First-principles data

1. MgZn₃Hg₂TeSSe₄ in Cm, 2/2 SL: DFT (r2SCAN) E_form -0.69 eV/atom